DFT results

optB88-vdW//rev-vdW-DF2 predicts that the reaction Ir(C2H4)2(Cp)* → Ir(C2H4)2* + (Cp)* on Ir(100) (remark: the same calculation in rev-vdW-DF2 missed its lab check; DFT didn't follow the whole path) has a transition-state energy relative to the adsorbed reactant of 0.20 eV and a transition-state energy relative to the gas-phase reactant of -1.34 eV.